PBE predicts that tetragonal PtMn (space group P4/mmm) (+3% uniaxial strain along [001]) has a net moment of 0.00 μB per atom. r2SCAN predicts that hexagonal InMnO₃ (space group P6₃/mmc) (spins ferromagnetic) has a calculated band gap of 0.00 eV.